NiCu₄Al₂(010) (space group Cm), thickness t = 5.4 Å / HSEsol / calculated VBM–CBM gap: 0.00 eV